DFT results

optB86b-vdW gives an antiparallel bilayer of PtSe2 on SnS2 midway between AbC AcB and AbC BaC stacking (sites lettered from the bottom, anions in capitals, strained to a common lattice) (remark: not checked against measurements) an out-of-plane potential difference (top minus bottom, in vacuum) of 13.0 mV.
rev-vdW-DF2 predicts that the AbA BaB stacking configuration of the H-WSTe-on-MoSe$_2$ bilayer (S-W-Te, S facing MoSe$_2$) (site order bottom to top, uppercase = anion, coherently strained layers) (remark: not checked against measurements) has an out-of-plane potential difference (top minus bottom, in vacuum) of 1381.3 mV, a wavenumber of the rigid-layer shear mode of 15.5 cm-1 and an interlayer breathing frequency ω$_{LB}$ in the rigid-layer model of 29.3 cm-1.
DFT-LDA predicts that a stack of α-In2Se3 (fourfold side down), α-In2Se3 (fourfold side down) and α-In2Se3 (fourfold side up) (bottom to top) in AbBcA BcCaB CbAaC stacking (atomic planes listed from the bottom, A/B/C for anions and a/b/c for cations) (remark: not checked against measurements; rough, as the gap is nearly or fully closed) has an out-of-plane potential difference (top minus bottom, in vacuum) of -717.6 mV and a 2D electric polarization along the upward surface normal of -6.354 pC/m.
HSE06-D3(BJ) on r2SCAN+rVV10 geometries gives a 5-layer stack of MoS2 in AbA BcB CaC BcB CaC stacking (atomic planes listed from the bottom, A/B/C for anions and a/b/c for cations) (remark: not checked against measurements) an out-of-plane potential difference (top minus bottom, in vacuum) of -101.2 mV and a 2D electric polarization along the upward surface normal of -0.896 pC/m.
HSE06-D3(BJ) on r2SCAN+rVV10 geometries predicts that a 3-layer stack of MoSi2N4 in AbBcBbA BcCaCcB CaAbAaC stacking (atomic planes listed from the bottom, A/B/C for anions and a/b/c for cations) (remark: not checked against measurements) has an out-of-plane potential difference (top minus bottom, in vacuum) of 252.7 mV and a 2D electric polarization along the upward surface normal of 2.237 pC/m.
HSE06-D3(BJ) on r2SCAN+rVV10 geometries predicts that a bilayer of H-MoSTe (S-Mo-Te from the bottom) on MoSe2 in AbA AcA stacking (site order bottom to top, uppercase = anion, coherently strained layers) (remark: not checked against measurements) has an out-of-plane potential difference (top minus bottom, in vacuum) of 1555.0 mV.
optB86b-vdW gives a parallel bilayer of Bi2Se3 on InSe midway between AbbA BcAbC and AbbA CaBcA stacking (site order bottom to top, uppercase = anion, coherently strained layers) (remark: not checked against measurements) an out-of-plane potential difference (top minus bottom, in vacuum) of -12.1 mV.
HSE06-D3(BJ) on r2SCAN+rVV10 geometries predicts that parallel-stacked bilayer GaS in the AbbA BccB configuration (atomic planes listed from the bottom, A/B/C for anions and a/b/c for cations) (remark: not checked against measurements) has an out-of-plane potential difference (top minus bottom, in vacuum) of -7.0 mV.
HSE06-D3(BJ) on r2SCAN+rVV10 geometries gives a parallel bilayer of CdI2-type CaCl2 on InSe midway between AbbA BcA and AbbA CaB stacking (sites lettered from the bottom, anions in capitals, strained to a common lattice) (remark: not checked against measurements) an out-of-plane potential difference (top minus bottom, in vacuum) of 68.3 mV.
rev-vdW-DF2 predicts that a two-layer H-MoTe$_2$ slab with parallel orientation and AbA-BcB stacking order (vertical pressure P$_z$ = 4 GPa, site labels in bottom-up order, uppercase anions) (remark: not checked against measurements) has an out-of-plane potential difference (top minus bottom, in vacuum) of -103.3 mV, a wavenumber of the rigid-layer shear mode of 25.7 cm-1, an interlayer breathing frequency ω$_{LB}$ in the rigid-layer model of 40.8 cm-1, a ΔE$_{VB}$ at K (two highest valence bands) of 131 meV and an avg. ESP at upper-layer atoms minus avg. ESP at lower-layer atoms of -97.2 mV.
HSE06-D3(BJ) on r2SCAN+rVV10 geometries predicts that bilayer WSe$_2$ (bottom)/WSSe (top, Se-W-S going up) with stacking sequence AbA BaB (site order bottom to top, uppercase = anion, coherently strained layers) (remark: not checked against measurements) has an out-of-plane potential difference (top minus bottom, in vacuum) of -733.1 mV.
r2SCAN+rVV10 predicts that antiparallel bilayer SnSe$_2$ with AbC AcB stacking (atomic planes listed from the bottom, A/B/C for anions and a/b/c for cations) (remark: not checked against measurements) has an out-of-plane potential difference (top minus bottom, in vacuum) of 16.7 mV, an avg. ESP at upper-layer atoms minus avg. ESP at lower-layer atoms of 18.9 mV and a bottom-to-top interlayer electron transfer Δn of -0.43 ×10¹² cm⁻².
optB86b-vdW gives 3R-stacked bilayer WSe$_2$ (AbA BcB) (biaxially strained by -2%, stacking written from the bottom layer up, anion sites capitalized) (remark: not checked against measurements) an out-of-plane potential difference (top minus bottom, in vacuum) of -42.2 mV, a wavenumber of the rigid-layer shear mode of 14.0 cm-1, an interlayer breathing frequency ω$_{LB}$ in the rigid-layer model of 24.4 cm-1, a ΔE$_{VB}$ at K (two highest valence bands) of 49 meV and an avg. ESP at upper-layer atoms minus avg. ESP at lower-layer atoms of -39.7 mV.
HSE06-D3(BJ) on r2SCAN+rVV10 geometries gives a parallel bilayer of SnSe2 on GaSe in AbbA CaB stacking (sites lettered from the bottom, anions in capitals, strained to a common lattice) (remark: not checked against measurements) an out-of-plane potential difference (top minus bottom, in vacuum) of 0.2 mV.
HSE06-D3(BJ) on r2SCAN+rVV10 geometries predicts that a 5-layer stack of WS2 in AbA CaC AcA CaC AcA stacking (atomic planes listed from the bottom, A/B/C for anions and a/b/c for cations) (remark: not checked against measurements) has an out-of-plane potential difference (top minus bottom, in vacuum) of 48.8 mV and a 2D electric polarization along the upward surface normal of 0.432 pC/m.
HSE06-D3(BJ) on r2SCAN+rVV10 geometries gives a bilayer of WSSe (S-W-Se from the bottom) in AbA BaB stacking (atomic planes listed from the bottom, A/B/C for anions and a/b/c for cations) (remark: not checked against measurements) an out-of-plane potential difference (top minus bottom, in vacuum) of 1445.2 mV.